Computed values

With DD-RSH-CAM, we obtain for substitutional Ru in diamond (carbon) a distance from the Ru atom to its nearest neighbour, C (charge +1) of 1.81 Å, a displacement of the Ru atom from the lattice site (charge +1) of 0.03 Å, a distance from the Ru atom to its nearest neighbour, C (charge 0) of 1.80 Å, a displacement of the Ru atom from the lattice site (charge 0) of 0.01 Å, a distance from the Ru atom to its nearest neighbour, C (charge -1) of 1.80 Å and a displacement of the Ru atom from the lattice site (charge -1) of 0.14 Å.
With DFT (r2SCAN), we obtain for a Ru-on-Si substitution in 4H-silicon carbide (P6_3mc) (on the 2b site with 4 C neighbours at a mean 1.89 Å) a distance from the Ru atom to its nearest neighbour, C (charge -1) of 2.02 Å and a displacement of the Ru atom from the lattice site (charge -1) of 0.03 Å.